First-principles data

Within r²SCAN0, perovskite YTiO3 (space group Pnma) is found to have a site-resolved spin magnetic moment of Ti of 0.69 μ_B. Experimentally, it has an ordered moment of 0.77 μB (powder, for Ti, low temperature, neutron diffraction).
Within DFT-LDA, Mn₂Ti Laves phase is found to have a site-resolved spin magnetic moment of Ti of 0.00 μ_B and a site-resolved spin magnetic moment of Mn of 0.00 μ_B.